Simulation summary

When a near-interface O vacancy in interface model 2 of SiO2 on Si(001) (0.3 Å into the amorphous SiO2 from interface 1, total charge 0, reaction: Si-Si + H2O → Si-OH + H-Si) is calculated with HSE (remark: one path at one site in one model; the bonds that change differ from those named; not checked against measurements), the energy of the initial state with respect to the neutral site plus free H2O is -0.33 eV, the ETS − E(site⁰) − E(H2O, gas) is -0.11 eV and the final-state energy relative to the isolated neutral site and gas-phase H2O is -1.99 eV.